According to r²SCAN on HSE06 geometries, Mn replacing Ga adjacent to Si replacing Ga in hexagonal GaN (charge +1, spin 2, about Cs symmetry, nucleus: Ga with 4 N at 1.93 to 2.01 Å, 3.13 Å from the atom with the most spin, mean of 2 alike) (remark: the isotropic part lacks core polarization; in a test radical the isotropic part was over 25% off the all-electron value) has an isotropic ⁶⁹Ga hyperfine coupling a of 14.1 MHz and an axial ⁶⁹Ga hyperfine coupling b (A∥ = a + 2b) of 0.73 MHz.

According to PBEsol on HSE06 geometries, Mg replacing Ga adjacent to a vacancy on the As sublattice in zinc-blende GaAs (space group #216) (charge +1, spin 1/2, about C3v symmetry, nucleus: Ga with 3 As at 2.42 to 2.43 Å, with the most spin, mean of 3 alike) (remark: this charge is never the stable one; not fully relaxed; the isotropic part lacks core polarization) has an isotropic ⁶⁹Ga hyperfine coupling a of 51.0 MHz and an axial ⁶⁹Ga hyperfine coupling b (A∥ = a + 2b) of 29.3 MHz.

At the DD-PBE0 on HSE06 geometries level, N on O's site next to Sn on Ga's site in beta-Ga2O3 (space group C2/m) (charge +1, spin 1/2, on the Ga site with 6 O at a mean 2.00 Å and the O site with 3 Ga at a mean 1.87 Å, about Cs symmetry, nucleus: Ga with 6 O at 1.93 to 2.09 Å, 3.42 Å from the atom with the most spin) (remark: the isotropic part lacks core polarization) shows an isotropic ⁶⁹Ga hyperfine coupling a of -5.25 MHz and an axial ⁶⁹Ga hyperfine coupling b (A∥ = a + 2b) of 0.38 MHz.

At the DD-PBE0 on HSE06 geometries level, Ga replacing Hf adjacent to a H interstitial defect in ordered Hf0.5Zr0.5O2 (space group #7) (polar orthorhombic phase, Hf and Zr in alternate (001) planes, charge +1, spin 1/2, about C1 symmetry, nucleus: Ga with 5 O at 1.92 to 2.01 Å and 1 H at 2.15 Å, part of the defect, 2.5 Å from the atom with the most spin) (remark: a lower, rearranged state exists; the isotropic part lacks core polarization) shows an isotropic ⁶⁹Ga hyperfine coupling a of -29.9 MHz and an axial ⁶⁹Ga hyperfine coupling b (A∥ = a + 2b) of 0.97 MHz.

According to DD-PBE0 on HSE06 geometries, a vacancy of Ga next to interstitial H in zinc-blende GaP (space group F-43m) (charge 0, spin 1, about C3v symmetry, nucleus: Ga with 4 P at 2.34 to 2.37 Å, 2.34 Å from the atom with the most spin, mean of 3 alike) (remark: the isotropic part lacks core polarization) has an isotropic ⁶⁹Ga hyperfine coupling a of -20.1 MHz and an axial ⁶⁹Ga hyperfine coupling b (A∥ = a + 2b) of -0.64 MHz.

According to HSE, Re on Ga's site in InGaZnO4 (space group P2/m) (Ga and Zn ordered in rows, charge +2, spin 1, about Cs symmetry, nucleus: Ga with 4 O at 1.85 to 1.91 Å, 3.26 Å from the atom with the most spin) (remark: the isotropic part lacks core polarization) has an isotropic ⁶⁹Ga hyperfine coupling a of 40.4 MHz and an axial ⁶⁹Ga hyperfine coupling b (A∥ = a + 2b) of 1.79 MHz.

At the DD-PBE0 on HSE06 geometries level, Ga replacing Si adjacent to a Cu interstitial defect in alpha-quartz SiO2 (space group #154) (charge +1, spin 1/2, about C1 symmetry, nucleus: Ga with 4 O at 1.74 to 1.91 Å, part of the defect, 2.8 Å from the atom with the most spin) (remark: the isotropic part lacks core polarization) shows an isotropic ⁶⁹Ga hyperfine coupling a of -9.26 MHz and an axial ⁶⁹Ga hyperfine coupling b (A∥ = a + 2b) of 0.62 MHz.